Simulation summary

C3H9F6N3O2V2 in P2221 was studied in r²SCAN+U+rVV10 and HSE06, where its frequency of the strongest IR mode equals 3233 cm^-1, its integrated intensity of the strongest infrared absorption band equals 2373 km/mol, its total IR intensity equals 12063 km/mol and its largest ωLO among the polar modes equals 3393 cm^-1.